compound & space group & system & measured & theory & remark & result \\
\hline
Mg2HfPt3 & No. 164 & - & - & PBEsol & without LO-TO splitting & highest-frequency Γ mode without LO–TO splitting 291 cm-1 \\
HfPt4S4Se6 & Cm & I substituting for Se (site 3 of 6), 1 in 12 & - & LDA & - & calculated HOMO-LUMO energy gap ΔE_HL 0.000 eV \\
CuAlTe2 & No. 6 & two-dimensional structure, thickness of 2 layers & bulk CuAlTe2 (I-42d): band gap 2.06 eV (approximate) & HSE06+D3 & doubtful & calculated smallest direct gap 1.688 eV \\
Tl2ReCl6(111) surface & No. 225 & d_slab = 5.6 Å & - & PBEsol+SOC & not the ground state & E_vac − E_VBM 5.54 eV \\
MnInSn & No. 127 & - & - & PBEsol & - & mean density of states in a window of roughly ±0.4 eV centred on E_F 0.681 states/eV per atom; spin polarization near the Fermi level -27.46 %; largest atomic spin magnetic moment 2.351 μ_B \\
xenotime-type ScAsO4 & - & - & - & HSE06 & - & C44 85.48 GPa; Poisson's ratio (Voigt–Reuss–Hill average) 0.295; v_L (polycrystal) 7.725 km/s; aggregate shear-wave velocity V_S 4.162 km/s; Debye temperature from elastic constants 610.9 K \\
Bi3SbS2Se4 & No. 6 & - & - & PET-OMat-S+D3(BJ) (machine-learned potential) & - & compression modulus 35 GPa \\
cubic TiAl3(111) surface & - & d_slab = 9.1 Å & - & rev-vdW-DF2 & doubtful: it includes the strain energy of another functional's geometry & E_surf 1.14 J/m² \\
La2Ag3GaAl4 & No. 115 & Pb_Ga, site fraction 1/4 & - & r2SCAN & - & mean density of states in a window of roughly ±0.4 eV centred on E_F 0.418 states/eV per atom \\
ScOBr & No. 59 & two-dimensional structure, thickness of 2 layers & - & r²SCAN+D3(BJ)-ATM & - & calculated smallest direct gap 3.871 eV \\
Ag2CuAl2 & No. 69 & - & - & r²SCAN+D3(BJ) & - & mean density of states in a window of roughly ±0.4 eV centred on E_F 0.327 states/eV per atom \\
Zr4CoPt & No. 124 & - & - & PBEsol & - & V/N 18.7 Å³ per atom \\
monoclinic ZrO2 & P21/c & Rh substituting for Zr, 1 in 8 & - & DD-RSH-CAM & - & calculated HOMO-LUMO energy gap ΔE_HL 3.518 eV; total magnetization of the cell 1 μ_B; largest atomic spin magnetic moment 0.690 μ_B \\
Co3Al4 & No. 12 & - & - & PBEsol & - & V/N 12.6 Å³ per atom \\
2H-CuAlO2 & P63/mmc & Ta substituting for Cu, 25% Ta & - & r2SCAN & doubtful & total magnetization of the cell 0.380 μ_B \\
Pt2Pd & No. 139 & - & - & r2SCAN & - & mean density of states in a window of roughly ±0.4 eV centred on E_F 1.477 states/eV per atom \\
Mg2SiO4 & P-3m1 & - & Mg2SiO4 (forsterite, Pnma): optical gap 7.5 eV (single crystal, onset of absorption, possibly excitonic, band gap may be higher, optical transmission) & r²SCAN0 & - & calculated maximum bandgap in the neighbourhood of the Fermi energy 7.869 eV; calculated HOMO-LUMO energy gap ΔE_HL 7.869 eV \\
double perovskite Sr2LuNbO6(010) surface & - & d_slab = 5.8 Å & - & HSE06 & - & electron affinity χ 1.44 eV \\
suredaite (PbSnS3) & - & Al_Sn, site fraction 1/8 & - & r²SCAN+rVV10 & - & a 8.667 Å; lattice parameter b 3.790 Å; unit-cell edge length c 14.00 Å; average of the 6 shortest interatomic distances from the doping site 2.458 Å; change in cell volume per atom -2.255 % \\
Ag3Cu2Al & No. 156 & neutral V_Cu (site 1 of 2), 24-atom simulation cell, with respect to the elemental phases & - & GAM & doubtful: it includes the strain energy of another functional's geometry & E_form 1.18 eV \\
Cd5Hg3Se4Te4 & No. 6 & As_Te (site 1 of 4), site fraction 1/8 & - & vdW-DF-C09 & doubtful: it includes the strain energy of another functional's geometry & substitutional energy 1.20 eV \\
CuIrCl6 & C2/m & - & - & PBEsol & - & mean density of states in a window of roughly ±0.4 eV centred on E_F 0.831 states/eV per atom; largest atomic spin magnetic moment 0.000 μ_B \\
CuAl2O4 & Fd-3m & - & - & r2SCAN & - & mean density of states in a window of roughly ±0.4 eV centred on E_F 0.425 states/eV per atom; spin polarization near the Fermi level -96.70 %; largest atomic spin magnetic moment 0.668 μ_B \\
Ba2AgO4(001) surface & No. 139 & d_slab = 6.4 Å & - & HSE06 & - & calculated VBM–CBM gap 0.00 eV \\